Task: estimate the r2SCAN meta-GGA result for Ag diffusion along the Σ5 (210)[001] symmetric tilt grain boundary in fcc Ir (remark: this method missed its lab check).
Answer: E$_{seg}$ relative to the most stable bulk Ir site (negative = bound) -1.03 eV